DFT results

Compound  System  Theory  Remark  Shift of the vacuum level from the unmodified surface (against the potential deep in the slab) [eV]
rearranged OH-terminated amorphous InGaZnO4 with 3.4 OH/nm² replaced by Br  periodic surface cell, 1.16 nm² in area  rev-vdW-DF2//r²SCAN+rVV10  a rebuilt layer, which a real surface needn't reach; one patch of a glass that a learned potential made  0.66